Relaxed structures from a DFT study of interstitial H in amorphous In-Si-Zn oxide (In:Si:Zn = 3:1:2)

They can include metastable forms and reference structures, such as a clean host or a free molecule. Learned potentials proposed many of the starting structures, and made any amorphous part.

A periodic cell (HIn30O85Si10Zn20, charge -1), relaxed in HSE06:
146
Lattice="12.1842 0 0 0 12.1842 0 0 0 12.1842" pbc="T T T"
O 9.342 4.051 0.116
O 4.41 10.492 0.082
Si 9.561 2.438 0.227
In 11.151 10.583 0.235
O 9.064 10.567 0.335
O 1.372 7.421 0.496
In 7.941 5.677 0.647
Si 2.913 10.893 0.605
O 2.983 0.333 0.74
In 1.964 3.762 0.813
O 5.93 6.646 0.845
O 9.127 7.711 0.76
O 3.844 2.888 0.91
O 0.17 0.045 1.029
In 11.391 7.415 1.007
Zn 4.853 4.667 1.067
O 0.247 4.792 1.15
O 3.725 8.009 1.226
In 5.98 11.339 1.31
O 3.061 5.501 1.457
Si 2.463 7.011 1.637
O 9.157 1.892 1.7
O 6.177 1.613 1.753
Si 5.251 7.773 1.815
O 6.169 9.112 1.77
In 8.317 9.318 1.838
O 11.6 9.339 1.868
O 2.438 10.384 2.102
Zn 11.929 1.559 2.352
O 8.492 5.221 2.533
In 3.375 1.294 2.594
O 1.642 2.567 2.6
O 5.913 4.168 2.69
O 7.638 11.262 2.726
Zn 9.155 0.285 2.833
In 0.542 10.835 2.853
Si 5.984 2.578 3.041
Zn 9.124 3.459 3.02
Zn 11.877 4.806 2.992
O 11.127 6.618 2.951
O 4.781 11.704 3.008
O 1.857 7.299 3.106
O 11.045 3.045 3.213
O 4.938 7.195 3.319
O 11.057 12.013 3.293
O 8.805 8.499 3.606
Zn 3.437 10.629 3.839
O 4.682 2.223 3.889
O 7.347 2.463 3.978
O 2.151 0.148 4.13
Zn 2.156 3.814 4.071
In 9.128 6.447 4.064
In 5.672 5.429 4.286
In 11.962 7.891 4.348
Zn 6.307 11.382 4.256
O 3.498 5.134 4.7
O 9.308 1.051 4.786
O 0.518 4.591 4.836
In 3.196 7.271 4.802
O 0.147 9.958 4.831
O 9.32 4.401 4.902
O 7.195 6.663 5.034
Zn 11.511 3.029 5.111
O 3.092 9.355 5.157
Si 7.886 1.596 5.273
O 0.115 1.285 5.446
In 7.924 8.956 5.387
O 6.088 9.828 5.353
In 10.824 11.679 5.37
Si 1.744 1.008 5.495
O 2.509 2.451 5.539
O 10.346 7.354 5.554
O 6.861 0.45 5.672
O 1.266 7.405 5.793
O 9.199 10.499 6.005
O 5.697 4.597 6.24
Si 9.042 4.018 6.415
O 8.091 2.66 6.523
In 3.818 3.833 6.514
Zn 0.994 5.596 6.461
H 4.425 11.566 6.493
In 1.261 9.354 6.644
O 4.466 7.434 6.789
In 4.539 9.587 6.796
O 1.872 0.175 6.866
O 10.501 3.425 6.955
In 6.574 6.407 7.044
O 8.49 5.207 7.322
O 7.883 8.114 7.324
Zn 5.886 11.95 7.279
Zn 10.073 7.909 7.35
O 11.019 11.893 7.478
O 2.576 5.157 7.601
Zn 9.068 11.41 7.668
Zn 0.248 0.977 7.859
O 11.848 5.46 7.864
O 11.788 8.956 7.895
O 2.757 9.795 7.954
O 5.718 1.505 8.054
Si 11.395 3.962 8.265
O 3.506 2.722 8.368
O 0.397 2.866 8.381
Zn 7.567 2.1 8.542
O 5.779 10.337 8.485
Zn 2.528 11.559 8.623
In 3.645 6.763 8.741
Zn 7.432 9.339 8.728
O 8.108 0.335 8.825
O 5.817 6.292 8.986
Si 4.514 1.663 9.076
O 9.913 7.121 9.121
In 11.383 10.515 9.245
O 9.203 10.108 9.331
O 7.388 3.73 9.423
In 2.111 3.932 9.427
In 8.778 5.294 9.42
O 1.765 7.538 9.447
O 10.4 3.983 9.542
O 0.812 12.036 9.464
In 12.009 6.89 9.612
O 3.771 0.374 9.681
In 5.642 4.505 10.145
O 3.691 5.106 10.225
O 0.69 5.025 10.348
O 4.329 8.248 10.331
O 5.054 2.366 10.476
Zn 5.314 10.129 10.46
O 7.121 9.064 10.674
Zn 6.09 7.417 10.778
In 8.543 11.734 10.759
O 10.75 11.918 10.809
O 7.84 6.391 10.886
In 9.227 8.26 10.861
O 11.308 9.082 10.931
In 2.438 8.441 11.148
In 0.318 0.898 11.229
O 1.741 2.49 11.183
O 8.598 1.691 11.353
O 10.896 6.484 11.438
Zn 3.482 1.615 11.564
In 11.348 4.457 11.574
O 6.584 12.089 11.649
O 1.868 10.336 11.691
In 6.617 2.042 11.948
O 11.163 2.334 12.086
O 6.392 4.149 12.098

A periodic cell (HIn30O85Si10Zn20, charge -1), relaxed in r2SCAN:
146
Lattice="12.1842 0 0 0 12.1842 0 0 0 12.1842" pbc="T T T"
O 9.186 10.2 0.022
O 9.328 4.064 0.091
O 4.434 10.518 0.125
In 11.299 10.496 0.106
Si 9.553 2.448 0.209
O 1.384 7.447 0.471
Si 2.914 10.91 0.57
O 2.936 0.353 0.705
In 7.913 5.666 0.667
In 1.925 3.819 0.803
O 9.124 7.574 0.817
O 0.165 0.028 0.993
O 3.815 2.895 0.955
O 5.899 6.531 0.971
In 11.415 7.298 1.022
Zn 4.852 4.654 1.091
O 0.187 4.889 1.146
O 3.744 8.014 1.242
In 6.03 11.3 1.43
O 3.041 5.513 1.47
Si 2.462 7.037 1.631
O 6.152 1.511 1.749
O 9.115 1.919 1.68
O 6.218 9.051 1.775
In 8.414 9.281 1.803
O 11.576 9.297 1.806
Si 5.259 7.744 1.855
O 2.399 10.351 2.038
Zn 11.931 1.549 2.323
O 7.854 11.212 2.466
In 3.328 1.29 2.586
O 1.597 2.589 2.582
O 8.387 5.194 2.589
O 5.83 4.035 2.723
Zn 9.189 0.309 2.828
In 0.51 10.815 2.816
Zn 9.108 3.466 3.006
Zn 11.85 4.785 3.006
O 11.095 6.583 2.975
O 4.691 11.672 3.022
Si 5.994 2.458 3.066
O 1.832 7.32 3.1
O 11.029 3.028 3.188
O 11.079 12.048 3.27
O 4.904 7.2 3.371
O 8.869 8.532 3.638
Zn 3.377 10.492 3.743
O 4.756 1.987 3.975
O 7.372 2.38 3.978
O 2.083 0.131 4.077
Zn 2.11 3.817 4.068
In 9.111 6.463 4.083
In 5.687 5.391 4.252
In 11.969 7.857 4.363
O 3.489 5.077 4.68
O 9.367 1.058 4.808
In 3.198 7.233 4.814
O 0.135 9.951 4.797
O 9.335 4.386 4.886
O 0.485 4.58 4.853
Zn 5.385 11.87 4.87
O 7.164 6.681 4.98
Zn 11.465 3.014 5.097
O 3.057 9.343 5.159
Si 7.934 1.571 5.3
In 7.8 9.147 5.261
O 5.961 9.968 5.316
In 10.862 11.678 5.351
Si 1.73 0.982 5.463
O 0.102 1.296 5.462
O 2.513 2.419 5.498
O 10.399 7.25 5.586
O 6.947 0.431 5.799
O 1.285 7.384 5.811
O 9.257 10.469 6
O 5.71 4.573 6.227
H 4.373 11.788 6.198
Si 9.051 4.043 6.407
O 8.108 2.678 6.527
In 3.823 3.795 6.508
Zn 0.97 5.591 6.471
In 1.291 9.372 6.609
O 1.854 0.129 6.831
O 4.467 7.433 6.752
In 4.546 9.604 6.794
O 10.506 3.447 6.957
In 6.571 6.433 6.985
O 7.839 8.194 7.199
O 8.486 5.24 7.3
Zn 9.996 7.996 7.279
O 11.025 11.947 7.474
O 2.576 5.145 7.584
Zn 9.108 11.42 7.633
Zn 6.354 11.992 7.611
Zn 0.269 1.03 7.832
O 11.783 8.962 7.815
O 11.839 5.5 7.888
O 2.795 9.829 7.94
O 5.699 1.576 8.014
Si 11.386 3.995 8.265
O 3.442 2.685 8.373
O 0.394 2.901 8.398
Zn 7.567 2.193 8.513
O 5.773 10.377 8.454
Zn 2.547 11.583 8.614
O 8.029 0.358 8.739
In 3.649 6.763 8.7
Zn 7.453 9.319 8.678
O 5.823 6.293 8.934
Si 4.502 1.664 9.063
O 9.829 7.222 9.084
O 9.213 10.166 9.236
In 11.424 10.546 9.162
In 2.102 3.971 9.434
In 8.77 5.376 9.409
O 1.783 7.567 9.362
O 0.844 12.094 9.432
O 7.415 3.77 9.451
O 10.381 4.015 9.537
In 11.981 7.016 9.569
O 3.839 0.325 9.666
In 5.663 4.534 10.189
O 3.705 5.133 10.235
O 4.348 8.296 10.293
O 0.718 5.112 10.384
O 5.042 2.368 10.474
Zn 5.383 10.257 10.528
Zn 6.085 7.463 10.632
O 7.113 9.105 10.593
O 11.476 9.046 10.747
In 8.571 11.688 10.728
O 10.771 11.918 10.774
O 7.756 6.409 10.897
In 9.231 8.298 10.917
In 2.437 8.449 11.091
In 0.329 0.927 11.214
O 1.748 2.532 11.182
O 8.62 1.656 11.322
O 10.842 6.527 11.374
In 11.327 4.488 11.526
Zn 3.492 1.668 11.588
O 1.876 10.363 11.634
O 6.61 11.996 11.621
In 6.62 1.973 11.938
O 11.168 2.356 12.092
O 6.397 4.083 12.134

A periodic cell (HIn30O85Si10Zn20, charge -1), relaxed in HSE06:
146
Lattice="12.1842 0 0 0 12.1842 0 0 0 12.1842" pbc="T T T"
O 9.151 10.201 0.001
O 9.325 4.061 0.079
In 11.244 10.511 0.074
Si 9.548 2.448 0.192
O 4.446 10.516 0.154
O 1.389 7.433 0.489
Si 2.923 10.897 0.589
O 2.941 0.337 0.728
In 7.913 5.659 0.662
In 1.934 3.786 0.821
O 9.119 7.583 0.798
O 3.817 2.877 0.949
O 0.135 0.014 0.965
O 5.909 6.526 0.978
In 11.409 7.319 1.03
Zn 4.858 4.641 1.095
O 0.203 4.841 1.138
O 3.748 7.993 1.241
In 6.033 11.3 1.437
O 3.04 5.494 1.47
Si 2.47 7.016 1.64
O 6.169 1.526 1.747
O 9.148 1.916 1.67
O 6.213 9.041 1.771
In 8.392 9.268 1.787
O 11.543 9.312 1.755
Si 5.262 7.731 1.859
O 2.383 10.357 2.056
Zn 11.95 1.543 2.357
O 7.861 11.2 2.443
In 3.344 1.287 2.588
O 1.616 2.576 2.596
O 8.454 5.199 2.557
O 5.861 4.057 2.726
Zn 9.189 0.308 2.819
In 0.473 10.778 2.772
Zn 9.128 3.46 3.002
Zn 11.852 4.794 2.998
O 11.116 6.605 2.972
O 4.711 11.67 3.038
Si 5.998 2.475 3.057
O 1.849 7.307 3.104
O 11.044 3.033 3.199
O 11.097 12.045 3.272
O 4.906 7.192 3.372
O 8.819 8.51 3.62
Zn 3.328 10.553 3.777
O 4.744 2.032 3.942
O 7.37 2.383 3.974
O 2.131 0.154 4.109
Zn 2.125 3.822 4.081
In 9.093 6.46 4.077
In 5.659 5.38 4.27
In 11.964 7.841 4.389
O 3.49 5.104 4.7
O 9.363 1.057 4.788
O 0.498 4.596 4.847
In 3.204 7.252 4.809
O 0.146 9.935 4.767
O 9.344 4.396 4.888
Zn 5.457 11.799 4.86
O 7.157 6.628 4.984
Zn 11.484 3.034 5.106
O 3.069 9.345 5.167
Si 7.939 1.578 5.29
In 7.843 9.148 5.278
In 10.878 11.691 5.343
O 0.126 1.308 5.447
O 5.999 9.932 5.358
Si 1.753 1.01 5.478
O 2.527 2.45 5.518
O 10.369 7.274 5.568
O 6.956 0.445 5.802
O 1.289 7.389 5.805
O 9.261 10.509 5.973
O 5.687 4.58 6.244
H 4.42 11.747 6.223
Si 9.06 4.052 6.406
O 8.124 2.683 6.514
In 3.812 3.822 6.533
Zn 0.979 5.596 6.477
In 1.293 9.363 6.6
O 4.459 7.441 6.775
In 4.542 9.601 6.803
O 1.876 0.186 6.856
O 10.512 3.467 6.962
In 6.565 6.432 6.983
O 7.85 8.178 7.192
O 8.485 5.238 7.302
Zn 10.013 7.964 7.298
O 11.034 11.96 7.453
O 2.572 5.158 7.602
Zn 9.117 11.457 7.618
Zn 6.313 11.992 7.613
Zn 0.275 1.041 7.837
O 11.786 8.989 7.794
O 11.833 5.519 7.882
O 2.779 9.844 7.922
O 5.665 1.571 8.015
Si 11.389 4.017 8.275
O 3.445 2.722 8.392
O 0.387 2.917 8.402
Zn 7.535 2.196 8.481
O 5.765 10.363 8.464
Zn 2.526 11.583 8.628
O 8.002 0.361 8.727
In 3.646 6.764 8.713
Zn 7.455 9.325 8.66
O 5.82 6.281 8.93
Si 4.484 1.68 9.073
O 9.841 7.208 9.108
In 11.402 10.549 9.146
O 9.2 10.189 9.208
O 7.398 3.773 9.429
In 2.099 3.979 9.448
In 8.76 5.363 9.403
O 1.782 7.559 9.402
O 0.814 12.086 9.443
O 10.375 4.035 9.536
In 11.986 7.002 9.595
O 3.795 0.362 9.681
In 5.657 4.52 10.181
O 3.709 5.131 10.227
O 4.346 8.278 10.308
O 0.682 5.092 10.351
O 5.044 2.364 10.479
Zn 5.394 10.21 10.55
Zn 6.096 7.441 10.616
O 7.125 9.074 10.575
O 11.439 9.063 10.73
In 8.55 11.695 10.707
O 10.739 11.925 10.752
O 7.77 6.388 10.895
In 9.227 8.293 10.916
In 2.453 8.427 11.121
In 0.299 0.93 11.206
O 1.732 2.526 11.195
O 8.596 1.658 11.328
O 10.876 6.532 11.401
In 11.325 4.491 11.537
Zn 3.469 1.64 11.581
O 1.915 10.336 11.643
O 6.611 11.995 11.632
In 6.609 1.971 11.94
O 11.151 2.36 12.044
O 6.391 4.08 12.119
